Calculated properties

low-density a-InGaZnO$_{4}$ (ρ = 5.24 g/cm³), Zn atom (bonded to 4 O; 3.55 Å from the defect) at interstitial H (charge -1; as H on metal; nearest metals Ga at 1.6 Å, Zn at 1.8 Å, Ga at 3.0 Å, Zn at 3.2 Å and Ga at 3.3 Å) | LAK on r2SCAN geometries (remark: such values missed their lab check; a learned potential made the glass; usually not the lowest form at this charge) | ⁶⁷Zn NMR quadrupolar coupling parameter C_Q: -26.0 MHz
amorphous gallium zinc oxide with an atomic Ga:Zn ratio of 1:1, hydroxyl's O at interstitial H (charge +1) | r2SCAN ΔSCF (remark: a learned potential made the glass; without the cell's charged background, about 0.2 eV higher per unit of positive charge; some sites include a lasting rearrangement of the glass) | mean shift in O 1s core-electron binding energy (ΔCEBE) across 7 sites, measured from the oxygen average in the defect-free film: 1.51 eV | O 1s BE shift vs. the defect-free film's O mean (lowest of 7 sites): 1.05 eV | O 1s binding energy minus its mean over O atoms in the defect-free film, highest of 7 sites: 1.99 eV
a-SiO$_{2}$ (4.1 OH/nm²), reaction O-[C4H12NSi]* + AlMe2(OiPr) → O-AlMe(OiPr)* + [C4H12NSi]Me (AlMe2(OiPr) = isopropoxodimethylaluminium) at a full inhibitor layer of bis(dimethylamino)dimethylsilane (bound by SiMe2(NMe2)2 + H* → SiC4H12N* + C2H7N; 2.1 per nm²), less one molecule per cell,, lateral cell area 1.45 nm², under 10 Pa of gas | transition-state theory on r2SCAN+rVV10 (remark: not checked against measurements; one patch of a glass that a learned potential made; the reference layer relaxed to a lower form; the slab has a lower form; with estimated vibrations) | log10 of the net rate per site in s⁻¹ at 150 °C, ignoring competing reactions: -14.7 | log10 of the net rate per site in s⁻¹ at 250 °C, ignoring competing reactions: -9.6 | log10 of the net rate per site in s⁻¹ at 350 °C, ignoring competing reactions: -8.1
EtCp adsorbed on Rh(111) | rev-vdW-DF2 | nearest surface Rh distance from adsorbate C: 2.11 Å | largest C-C bond length inside the adsorbate: 1.52 Å
planar-constrained hexagonal h-ZnO with 25% of the cations replaced by Cd, zero external stress, random alloy modelled by one Zn$_{36}$Cd$_{12}$O$_{48}$ SQS | HSE06 on r2SCAN+rVV10 geometries (remark: this method missed its lab check) | theoretical energy gap (counting any defect levels): 2.09 eV
hexagonal InAuLa [P$\bar{6}$2m], after r2SCAN structural relaxation | PBEsol + Boltzmann transport with a constant mean free path (remark: the same calculation in r2SCAN missed its lab check; so anisotropic that a polycrystal's value can lie far from the mean) | ordinary Hall coefficient R$_{0}$ at 295 K in a weak field parallel to a (negative for electron-like carriers): 3.92 ×10⁻¹⁰ m³/C | ordinary Hall resistivity per unit field ρ$_{H}$/B at 295 K for weak B along c (negative for electron-like conduction): 12.5 ×10⁻¹⁰ m³/C | direction-averaged ordinary low-field Hall coefficient R$_{H}$ at 295 K (negative for electrons): 6.77 ×10⁻¹⁰ m³/C
unsupported (100) nanosheet comprising 8 cationic layers of t-HfO$_{2}$ (P42/nmc), Miller indices refer to a 3.6 × 3.6 × 5.2 Å cell, 1×2 supercell, clean surfaces | r2SCAN+rVV10 (remark: not checked against measurements; it may have no barrier to the lower form; only metastable) | average bond length of 2-fold coordinated O at the surface with the lower vacuum level: 2.04 Å | mean net Bader charge of O with 2 nearest-neighbor cations at the face with the lower E$_{vac}$: -1.26 e | average bond length of 3-fold coordinated O at the surface with the lower vacuum level: 2.15 Å | mean net Bader charge of O with 3 nearest-neighbor cations at the face with the lower E$_{vac}$: -1.31 e
bare TiN(100), MoCl5 adsorbed on a full inhibitor layer of 1,3-dimethylimidazol-2-ylidene (bound by IMe → C5H7N2* + ½ H2; 3.4 per nm²), less one molecule per cell,, 1.78 nm² cell | r2SCAN+rVV10 (remark: not checked against measurements; its electronic state is in doubt) | molecular adsorption energy (negative if bound): -5.93 eV
Os lattice-matched in-plane to an W(100) substrate | r2SCAN+rVV10 (remark: this method missed its lab check on wetting; the slab's magnetism may be an artefact) | formation energy per atom of monolayer 1 relative to the unstrained bulk metal (negative = wetting): -0.55 eV | film growth energy per atom for monolayer 2, referenced to the relaxed bulk metal: 1.27 eV | film growth energy per atom for monolayer 3, referenced to the relaxed bulk metal: 0.78 eV | change in surface energy on adding the first monolayer, relative to the bulk metal: -0.88 J m⁻² | first-layer binding energy per atom with respect to isolated gas-phase atoms (positive if bound): 9.11 eV | energy per atom to bury the first monolayer beneath the top substrate layer: 0.98 eV
Si(100)-(2×1), with one H on each dimer atom, etch step (*Si)2(*SiH)SiH + HCl(g) → (*Si)(*SiH)SiHCl + *SiH (HCl breaking the Si-Si back bond; biaxially strained by -2%), 1.14 nm² cell | HSE06-D3(BJ)//r2SCAN+rVV10 (remark: not checked against measurements) | binding energy of the reactant to the surface (negative if bound): -0.21 eV | ΔE$_{rxn}$ from isolated reactants to product: -0.11 eV
Ni(CH2CHCH)Cp adsorbed on Ni/Si-terminated NiSi(111) | rev-vdW-DF2 | nearest surface Si distance from adsorbate Ni: 2.28 Å | shortest Ni(adsorbate)–Ni(surface) bond length: 2.48 Å | nearest surface Ni distance from adsorbate C: 2.21 Å | nearest surface Si distance from adsorbate C: 1.86 Å | d$_{max}$(Ni-C) within the adsorbate: 2.18 Å | largest C-C bond length inside the adsorbate: 1.51 Å
bare Ru(0001), reaction RuO4 → RuO3* + O* at a full inhibitor layer of CF3COOH (bound by CF3COOH → C2O2F3* + ½ H2; 6.3 per nm²), less one molecule per cell,, 1.57 nm² cell | rev-vdW-DF2//r2SCAN+rVV10 (remark: not checked against measurements; the inhibitors move aside, over an unknown barrier; the top may be a constrained point on the way into the layer) | apparent barrier (transition state vs. separated reactants): 0.88 eV | E$_{TS}$(inhibited) − E$_{TS}$(uninhibited), each at its best site: 5.42 eV
2H-MoS2 (P63/mmc) with As on 1% of the S sites (3.7×10²⁰ cm⁻³), bulk layered crystal, periodic array of neutral dopants, at the undoped r2SCAN+rVV10 lattice, no spin-orbit coupling | TASK on r2SCAN+rVV10 geometries (remark: the same calculation in HSE06 missed its lab check) | conductivity effective mass of the undoped host with an equal hole concentration in jellium: 0.753 m₀ | unscreened ħω_p (undoped host, same hole concentration in jellium): 0.822 eV
gas-phase oxidative addition Rh(C2H4)(acac) + SiH2Cl2 → RhH(SiHCl2)(C2H4)(acac), acac: acetylacetonate | PW6B95-D3(BJ)//ωB97X-D3(BJ) (remark: the same calculation in ωB97M-V missed its lab check on transition metals' reaction enthalpies; the bond is only partly broken in the product) | Δ$_{r}$H(298 K): -171.2 kJ mol⁻¹
homogeneous gas reaction MoOCl$_{3}$ + H$_{2}$O → Mo(OH)$_{2}$Cl$_{3}$ (addition route) | ωB97M-V//ωB97X-D3(BJ) (remark: not checked against measurements) | doublet TS enthalpy relative to isolated reactants (T = 298 K): 77.8 kJ mol⁻¹
clean Cu(111), reaction Hf(NMe2)4 → Hf(NMe2)3* + NMe2* (Hf(NMe2)4 = tetrakis(dimethylamido)hafnium) at a full inhibitor layer of 3-hexyne (bound by hexyne → C6H9* + ½ H2; 2.7 per nm²), slab cell with a surface area of 1.48 nm² | r2SCAN+rVV10 (remark: an unconfirmed saddle) | Bader atomic charge of the Hf atom taking part in the reaction, at the transition state: 2.37 e | Bader atomic charge of the N atom taking part in the reaction, at the transition state: -1.07 e
rutile polymorph of TiO$_{2}$, (111) film strained 25% of the way to the lattice of RhO2, space group Imma | GGA-PBEsol (remark: not checked against measurements; its symmetry isn't settled) | E(strained) − E(stress-free): 1.5 meV per formula unit | mean biaxial stress (negative if compressive): -1.2 GPa | in-plane misfit strain from the basal lattice constant (tensile positive): -0.68 % | strain applied to the film plane via the c lattice parameter (tension positive): 1.19 %
[SnF(H$_{2}$O)$_{5}$]³⁺(aq), S = 0 state in an octahedral environment | B3LYP-D4/C-PCM with no outer waters | Sn–F bond length: 1.933 Å | shortest Sn–OH2 bond length: 2.101 Å | maximum Sn–O distance to coordinated water: 2.109 Å
hexagonal La2O3 [P-3m1], Mg migration by the vacancy mechanism, path: the lowest for long-range travel within one plane, on La's site, paired with a vacancy of La, charge -4 | GGA-PBEsol (remark: the pair may not be bound; a rival form or path lies close; not checked against measurements) | migration volume ΔV$_{m}$ = ∂E$_{m}$/∂P: 4.8 Å3 | rate of change of the diffusion barrier with equibiaxial tensile strain in the (001) plane: 120 meV/% | smallest signed change in migration barrier per unit tensile strain over all orientations, uniaxial stress along [100]: -4 meV/% | highest change in migration barrier per unit tensile strain over all orientations, uniaxial stress along [100]: 59 meV/%
SiCl/RhSi(011) adlayer system with Si termination (MnP-type, b < a < c), lateral cell area: 1.58 nm² | RPBE//rev-vdW-DF2 (remark: not checked against measurements; at best metastable in rev-vdW-DF2) | E$_{f}$/adsorbate (mean) at 11.4 per nm², gas references SiH$_{4}$, HCl and H$_{2}$: -0.37 eV
N dangling bond (backed by two Si and one Ga) near the interface of Si$_{3}$N$_{4}$ on the polar faces of GaN, 1.3 Å into the amorphous Si3N4 from interface 1, the Ga face, (0001), of GaN against Si3N4, total charge 0, reaction: N• + H2 → N-H + H | r²SCAN (remark: one path at one site in one model; the start was held apart, and is no minimum; the H2 is bound to the site; the released atom ends up bonded, not free; a doubtful saddle; no saddle lies above both ends; not checked against measurements) | forward activation energy: 0.00 eV
hexagonal Ni$_{3}$SrGe$_{2}$ [P6$_{3}$/mmc], after r2SCAN structural relaxation | PBEsol + Boltzmann transport with a constant mean free path (remark: the same calculation in r2SCAN missed its lab check; so anisotropic that a polycrystal's value can lie far from the mean) | 295 K Hall concentration (unsigned, from the mean Hall coefficient): 2.03 ×10²² cm⁻³ | Hall mobility μ$_{H}$ at 295 K per nanometer of mean free path: 2.36 cm2/V·s
β-Si$_{3}$N$_{4}$(0001) surface with 6.0 NH$_{2}$ and 6.0 NH groups per nm², etch step (*N)2Si(OH)2 + H2O(g) → (*N)Si(OH)3 + *NH (H2O breaking the Si-N back bond; once the site has reacted with 1 H2O; the site also has a dative bond to *NH2), A = 1.50 nm² per surface cell | transition-state theory on ωB97M-V//r2SCAN+rVV10 (remark: r2SCAN+rVV10 missed its lab check on barriers; a higher saddle may lie on the way; a lower path may exist) | log10(rate/s⁻¹) per free site, from the gas at 1 Torr and 25 °C: -10.6 | log10(rate/s⁻¹) per free site, from the gas at 1 Torr and 250 °C: -5.4 | log10(rate/s⁻¹) per free site, from the gas at 1 Torr and 600 °C: -2.5 | log10 of the rate constant (s⁻¹) from the adsorbed state at 25 °C: -8.6 | log10 of the rate constant (s⁻¹) from the adsorbed state at 250 °C: 0.1 | log10 of the rate constant (s⁻¹) from the adsorbed state at 600 °C: 4.7
second intermediate in the aqueous cleavage of the Ge-Si bond of Ge(OSiH3)(SiH3)2-SiH3 (a cluster model of SiGe under its native oxide) by OH⁻, 3 further explicit waters, etchant at 1 mol/L, associative path; at this point: with the bond broken and a new group on the center | B3LYP-D4/C-PCM | Ge(central)–Si(leaving) bond length: 4.032 Å
silicon on Ni sites in the NiAl(110) / Ta-terminated WC-type TaN(0001) coincidence interface, one solute atom per 1.51 nm², with TaN strained 1.5% and -0.6% to fit a 13:20 surface-cell match at 16.1° rotation | r²SCAN (remark: not checked against measurements; an idealized interface, with no sites tried inside the TaN; the host has moments that may be an artifact; the conductor would break within itself first) | E$_{seg}$^surf for solute left on TaN after separation (reference: substitutional site in bulk NiAl, negative if bound): -1.78 eV
oxygen-deficient Hf$_{0.5}$Zr$_{0.5}$O$_{2}$ in the antipolar Pbca phase, with 3.12% of oxygen sites empty and no charge compensation, zero external stress, random alloy modelled by one Hf$_{16}$Zr$_{16}$O$_{62}$ SQS | r2SCAN+rVV10 (remark: not checked against measurements) | shortest pseudocubic lattice parameter: 5.013 Å | median of the three pseudocubic lattice parameters: 5.046 Å | long-axis lattice parameter of the pseudocubic cell: 5.239 Å
N_O in amorphous In-Ga-Zn-O (In:Ga:Zn = 3:2:1), at an O site originally bonded to Ga at 1.88 Å, Zn at 2.15 Å, In at 2.17 Å, Ga at 2.25 Å | HISS (remark: a learned potential made the glass; not checked against measurements, and a related check on crystals missed; a single hole may be bound too weakly; one site in one model) | correlation energy U: 0.42 eV
the reaction CH3CH(CH3)NCH* → CH3CH(CH3)N* + CH* on Al/Ni-terminated NiAl(110) | optB88-vdW//rev-vdW-DF2 (remark: the same calculation in rev-vdW-DF2 missed its lab check) | activation barrier relative to the adsorbed reactant: 1.02 eV
dissociation of an isolated RuOBr molecule into RuBr and O⁻ upon capture of a free electron | B2GP-PLYP-D3(BJ)//ωB97X-D3(BJ) (remark: not checked against measurements; a ground state's spin is unsure) | thermochemical threshold E$_{th}$(0 K): 3.44 eV
amorphous indium zinc oxide with an atomic In:Zn ratio of 5:1, O atom (bonded to 2 In and 1 Zn; 2.72 Å from the defect) at an O vacancy (charge +2; the missing O was bonded to 1 In and 2 Zn; nearest metals In at 2.4 Å, Zn at 2.4 Å, Zn at 2.7 Å, In at 3.6 Å and In at 3.7 Å) | r²SCAN (remark: not checked against measurements; a learned potential made the glass; without the cell's charged background, about 0.2 eV higher per unit of positive charge; with the core hole its sign may differ) | O 1s XPS binding energy shift (initial-state approximation) referenced to the mean of all O sites in the defect-free film: -0.33 eV | initial-state ΔBE(O 1s) vs. the same atom without the defect: 0.07 eV
free-standing (111) slab of monoclinic (P21/c) Hf$_{0.5}$Zr$_{0.5}$O$_{2}$ with 5 cation layers, ordering: alternating Hf/Zr planes, added O (as peroxide): 4 per face per cell, cell area: 49 Å² | r2SCAN+rVV10 (remark: the same calculation in HSE06 missed its lab check; the k-mesh can miss a band edge) | ionization energy from the bulk VBM at the surface with the higher vacuum level: 8.40 eV | ionisation energy I from bulk E$_{v}$ at the face with lower E$_{vac}$: 8.25 eV
aqueous reaction H2SO4 + Al(OH)2(OAl(OH)2(H2O))(H2O) → S(O)2(OH)(OAl(OH)2(H2O)) + Al(OH)3(H2O), purely implicit solvation in pure water, undissociated molecules at 1 M | r2SCAN-D4/SMD//B3LYP-D4 (remark: checked against only a few measurements) | reaction Gibbs energy Δ$_{r}$G at 25 °C: -11.4 kJ mol⁻¹